| Crystal | Case | Theory | Remark | Result |
|---|---|---|---|---|
| gas-phase negative ion formation via e⁻ + SiH2FCl → SiHFCl⁻ + H | - | CCSD(T)//ωB97X-D3(BJ) | not checked against measurements | thermochemical threshold energy at 0 K 1.96 eV |
| amorphous gallium-zinc oxide (1:1 Ga:Zn) | Zn atom (bonded to 5 O at 1.95 to 2.23 Å), no defects, quench #1 | r2SCAN with semicore states | such values missed their lab check; a learned potential made the glass | quadrupole coupling C_Q of ⁶⁷Zn 13.7 MHz |
| (2×2) phase of fcc-site O on Ir(111) at 1/4 ML coverage | surface O atom (bonded to 3 Ir, and to Ga of the adsorbate; level with the adsorbate-free surface's top heavy atom) beside intact adsorbed GaEt3, 0.98 nm⁻² coverage | RPBE ΔSCF on r2SCAN+rVV10 geometries | its lab check passed, but had no case like this; at best metastable, as a reacted form is lower | core-level O 1s binding energy (from the Fermi level, calibrated to one measured line) 530.61 eV |
| reaction Cu(Cp)* + O* → Cu* + cyclo[CH(O)CHCHCHCH]* on Cu(111) | - | RPBE//rev-vdW-DF2 | the saddle is only one stage's, and another may be higher; DFT didn't follow the whole path; the top lies below the separated reactants or products | activation barrier from the separately adsorbed reactants 1.17 eV |